Computed values

| crystal | symmetry | case | method | remark | result |
|---|---|---|---|---|---|
| Cu5Hg2Al | Fmmm | - | DFT-HSE06 | - | density of states within about 0.4 eV of the Fermi level 0.206 states/eV per atom |
| SrAg2GaSn | I4mm | point defect In_Ag, 1 in 10 | DFT-HSE06 | - | density of states within about 0.4 eV of the Fermi level 0.341 states/eV per atom |
| tetragonal Be12Ti | - | point defect Mg_Ti, 1 in 4 | DFT-PBEsol | - | density of states within about 0.4 eV of the Fermi level 0.191 states/eV per atom |
| Ta12OsRu3 | I4/mmm | - | DFT-r2SCAN | - | density of states within about 0.4 eV of the Fermi level 0.487 states/eV per atom; energy of mixing from Ta3Ru and Ta3Os in the P4/mmm structure -0.899 meV/atom |
| Hf2TaNbGe2 | Immm | - | DFT-PBEsol | - | density of states within about 0.4 eV of the Fermi level 0.472 states/eV per atom |
| CaTi3Bi4 | Fmmm | point defect Ta_Ti (site 2 of 2), 1 in 12 | DFT (LDA) | - | density of states within about 0.4 eV of the Fermi level 0.531 states/eV per atom |
| Mg2Sc3Ag3 | P-1 | neutral Ag-on-Sc antisite (next to 6 Ag, 4 Mg and 4 Sc), 32-atom cell | DFT-r2SCAN | - | density of states within about 0.4 eV of the Fermi level 0.694 states/eV per atom |
| TaPd6Te | P4/mmm | point defect Pt_Pd (next to 8 Pd and 4 Ta), 1 in 24 | r²SCAN+rVV10 | - | density of states within about 0.4 eV of the Fermi level 0.492 states/eV per atom |
| TaCo2Cu | P4/mmm | neutral point defect Cu_Co, 32-atom cell | DFT-HSE06 | - | density of states within about 0.4 eV of the Fermi level 0.309 states/eV per atom |
| CdPd8Te6 | P1 | far pair | r²SCAN+SOC | - | density of states within about 0.4 eV of the Fermi level 0.476 states/eV per atom |
| Hf3Zr3NiBi2 | P31m | neutral Zr vacancy, 27-atom cell | v2-sregTM | - | density of states within about 0.4 eV of the Fermi level 0.856 states/eV per atom |
| NiAl7 | Fm-3m | Zn substituting for Al (next to 12 Al), 1 in 28 | DFT-PBEsol | - | density of states within about 0.4 eV of the Fermi level 0.440 states/eV per atom |
| La2BiO2 | I4/mmm | Hf substituting for Bi, 20% Hf | DFT-PBEsol | - | density of states within about 0.4 eV of the Fermi level 0.271 states/eV per atom |
| AuSbTe | C2/m | - | DFT-r2SCAN | - | density of states within about 0.4 eV of the Fermi level 0.265 states/eV per atom |
| Sc3Pt7Si4 | P-1 | Zr substituting for Sc (16-fold site), 1 in 6 | DFT-r2SCAN | - | density of states within about 0.4 eV of the Fermi level 0.470 states/eV per atom |
| Sr3Pt4Zn4 | I-42m | neutral Pt vacancy, 33-atom cell | BEEF-vdW | - | density of states within about 0.4 eV of the Fermi level 0.356 states/eV per atom |
| Pt3Te8 | R-3 | - | HISS | - | density of states within about 0.4 eV of the Fermi level 0.349 states/eV per atom |
| Sc6In2N | Fm-3m | neutral point defect Va_N, 36-atom cell | DFT-HSE06 | - | density of states within about 0.4 eV of the Fermi level 0.814 states/eV per atom |
| Pt4S3Se3Te2 | P1 | point defect Bi_Te (site 1 of 2), 1 in 4 | r²SCAN+D3(BJ)+SOC | - | density of states within about 0.4 eV of the Fermi level 0.304 states/eV per atom |
| CrSb3S8 | R-3m | - | TM | - | density of states within about 0.4 eV of the Fermi level 0.312 states/eV per atom; spin polarisation near the Fermi level -8.34 %; largest spin moment on one atom 2.433 μB |
| LaNiP | P6_3/mmc | - | DFT (LDA) | - | density of states within about 0.4 eV of the Fermi level 0.612 states/eV per atom |
| Ti8C5 | R-3m | point defect S_C (site 3 of 3), 1 in 10 | DFT-r2SCAN | doubtful: the average over energy may be far from the value at the Fermi level itself, and can even change the other way | density of states within about 0.4 eV of the Fermi level 0.479 states/eV per atom |
| Y4PtAl3 | Pmm2 | point defect Ir_Pt, 1 in 4 | DFT-PBEsol | - | density of states within about 0.4 eV of the Fermi level 0.855 states/eV per atom |
| Mg14YSn | Amm2 | neutral point defect C_i, 32-atom cell | TM | - | density of states within about 0.4 eV of the Fermi level 0.423 states/eV per atom |